First-principles data

With r2SCAN with half a core hole, we obtain for an O atom (neighbours Zn at 1.99 Å (which has 4 O), Zn at 2.09 Å (4 O), In at 2.10 Å (5 O), In at 2.25 Å (6 O); 1.68 Å from the defect) at an O vacancy (charge +2; the missing O was bonded to 2 In and 2 Zn; nearest metals Zn at 1.9 Å, In at 1.9 Å, Zn at 2.0 Å, In at 2.5 Å and Zn at 3.0 Å) in amorphous In-Zn oxide (In:Zn = 1:2) (1 eV broadening, energy scale calibrated to ZnO's measured peak) (remark: such values missed their lab check; a learned potential made the glass) an E_onset (O K-edge, σ = 0.25 Mb) of 531.24 eV, an O K-edge XAS intensity-weighted average energy (IWAE, 528–548 eV) of 538.55 eV, a location of the 1st of 4 maxima in the O K-edge absorption cross-section of 533.2 eV, an O K-edge absorption peak energy (2nd of 4 peaks) of 536.7 eV, a photon energy at the 3rd of 4 O K-edge absorption maxima of 542.5 eV and an energy of the 4th of 4 peaks in the oxygen K-edge X-ray absorption spectrum of 546.2 eV.
Calculations on As on O's site in monoclinic HfO2 (space group P21/c) (threefold O site, charge +5, As relaxed off the site, like an interstitial beside a vacancy) with PBEsol yield an interatomic distance between As and the closest of the oxygen atoms neighboring it or its unrelaxed position of 1.80 Å, a longitudinal spring constant between arsenic and its nearest oxygen atom among the neighbors of its relaxed and initial positions of 15.4 eV/Å², a distance r(As–O) to the 2nd nearest of the O atoms adjacent to As or to its site before relaxation of 1.88 Å, an As–O bond-stretching force constant k (2nd closest O among the neighbours of As and of its original site) of 9.3 eV/Å², a distance r(As–O) to the 3rd nearest of the O atoms adjacent to As or to its site before relaxation of 1.90 Å and a longitudinal spring constant between arsenic and its 3rd nearest oxygen atom among the neighbors of its relaxed and initial positions of 7.4 eV/Å².
With r2SCAN+rVV10, we obtain for a single Ge adatom on clean TaC(100) a shortest adatom–C bond length at the saddle point of the hop with the lowest activation energy of 2.34 Å, a h_TS of the easiest hop (zero at the clean surface's outermost atom) of 1.81 Å, a Bader charge in the transition state (TS) of the easiest hop of 0.05 e and a Hirshfeld spin moment (absolute value) of the diffusing adatom at the top of the lowest hopping barrier of 0.00 Bohr magnetons.
Calculations on a regular Si-Si bond near the SiO₂/Si₀.₇₅Ge₀.₂₅(001) interface with Si₀.₇₅Ge₀.₂₅ strained to Si (1.5 Å into the Si0.75Ge0.25 from interface 1, total charge 0, reaction: Si-Si + H2O → Si-OH + H-Si) with HISS (remark: one path at one site in one model; not checked against measurements) yield an energy difference between final and initial states, E_f − E_i of 0.03 eV.